Computed values

[rev-vdW-DF2] clean β-Ga2O3 (010) surface, ordered monolayer of the phosphonic acid C10H6F17O3P (R-PO(OH)2 → RPO3H* + H*, R = 1H,1H,2H,2H-perfluorodecyl, H* on a surface anion) (remark: this kind of calculation missed its lab check; at one density or more, protons moved, so the layer isn't quite the equation's product; at one density or more, includes a rearrangement of the surface): grafting density σ with the lower energy per molecule (tested at 1.46 and 2.91) = 1.46 molecules/nm²
[r2SCAN+rVV10 on rev-vdW-DF2 geometries] Ir(111) (clean surface), ordered monolayer of the alkyne C20H38 (R-C≡CH → RCC* + ½ H2, R = octadecyl) (remark: this kind of calculation missed its lab check): grafting density giving the lowest per-molecule energy (of 3.93, 4.49 and 5.24) = 3.93 molecules/nm²